- Zn6Au3La2 (P31m, no. 157), neutral Va_Zn center (8-fold site), 33-atom supercell, referenced to the pure elements: r2SCAN+D4 formation enthalpy 0.92 eV
- Co3Hf2Sc2 (R-3m, no. 166), Nb_Sc center, substituted fraction x = 1/8: DFT-r2SCAN lattice parameter a 4.386 Å, unit-cell parameter c 21.13 Å, doped-site bond distance d_avg, averaged over the 7 nearest neighbours 2.601 Å, change in average atomic volume -0.413 %